DFT results

MACE-MPA-0 (machine-learned potential) predicts that trigonal Ta4NbMoC3 (space group P3m1, No. 156) has a G_Hill of 108.0 GPa, a Hill Young's modulus E_H of 286.1 GPa, a stiffness matrix element C11 of 449.1 GPa, a stiffness matrix element C12 of 162.5 GPa, a stiffness matrix element C13 of 179.7 GPa and a stiffness matrix element C33 of 501.4 GPa.
SevenNet-0 (machine-learned potential) gives orthorhombic CrRe3Fe2Al2 (space group Fmmm, No. 69) (remark: doubtful: it relaxed to a cell whose proportions differ from the given one's by over 8%) a G_Hill of 38.75 GPa, a Hill Young's modulus E_H of 109.2 GPa, an ω_max(Γ) of the simulation cell of 348.3 cm-1, a ΔE_mix vs. Pmmm Cr2FeAl and Pmmm Re2FeAl of -30.16 meV atom⁻¹, a Voigt-Reuss-Hill Poisson ratio ν_VRH of 0.410 and a polycrystalline longitudinal sound velocity of 4.582 km s⁻¹.